Calculated properties

When the reaction SiH3CH3(g) → SiH3* + CH3* (dissociative adsorption) at two bonded surface atoms (bare Si and bare Si) on otherwise H-covered Si(110) (1.25 nm² cell) is calculated with transition-state theory on HSE06-D3(BJ)//r2SCAN+rVV10 with a ωB97M-V cluster correction (remark: r2SCAN+rVV10 missed its lab check on barriers), the log10 of the reaction rate per free site in s⁻¹ from the gas at 1 Torr and 400 °C is -5.2, the log10 of the reaction rate per free site in s⁻¹ from the gas at 1 Torr and 600 °C is -3.6, the log10 of the reaction rate per free site in s⁻¹ from the gas at 1 Torr and 800 °C is -2.6, the log10 of the reaction rate per free site in s⁻¹ from the gas at 1 Torr and 1000 °C is -1.9, the log10 k (s⁻¹) for barrier crossing from the adsorbed state, 400 °C is 2.0 and the log10 k (s⁻¹) for barrier crossing from the adsorbed state, 600 °C is 4.3.